First-principles data

tetragonal rutile tin(IV) oxide, platinum replacing tin, neutral defects at 1e20 cm⁻³ by HSE06 (partly with r2SCAN force constants) + T-matrix and Boltzmann transport (remark: the same calculation in r2SCAN missed its lab check) → mean phonon-defect scattering rate (1.5 THz) 0.48 ns⁻¹, mean phonon-defect scattering rate (2 THz) 1.4 ns⁻¹, mean phonon-defect scattering rate (3 THz) 8.5 ns⁻¹, mean phonon-defect scattering rate (4 THz) 29 ns⁻¹, mean phonon-defect scattering rate (6 THz) 26 ns⁻¹, mean phonon-defect scattering rate (8 THz) 60 ns⁻¹
IrAl [Pm-3m], Cu on Ir's site at the antiphase boundary on (110), with a shift of 1/2[1-11], after sliding sideways from the ideal structure by RPBE on r2SCAN geometries (remark: not checked against measurements; the reference site may not be converged) → segregation energy (on the site nearest the fault plane, negative if bound) -0.418 eV
densified glassy SiO₂, one Kr atom, bottleneck geometry for a single cell: centre to nearest atom of the empty glass 2.16 Å, ring composition 9 Si and 9 O, shortest guest–glass separation Kr···O 2.62 Å by r2SCAN+rVV10 (remark: the glass is a bond-switching model) → length of the hop over the barrier 8.4 Å, largest net move of an atom of the glass in the hop over the barrier 0.8 Å, barrier of that single hop from its shallower side (at coarser settings) 1.25 eV, barrier of that single hop from its deeper side (at coarser settings) 2.74 eV
reaction Ti(N(CH3)2)Cl2* → Ti(N(CH3)2)Cl* + Cl* on Si-terminated C54-TiSi2(111) by RPBE//rev-vdW-DF2 (remark: this method puts whole depositions too far uphill) → reaction energy (each species adsorbed separately) 0.25 eV